## Cs2ScPu3O12 (C2/m)
r²SCAN+U results
sizes of spin moments (with spin-orbit coupling, O): 0.09 μB

## CoRhP (Pnma)
DFT (r2SCAN) results
nearest neighbours (Co–P): 2.19 Å
nearest neighbours (Rh–P): 2.33 Å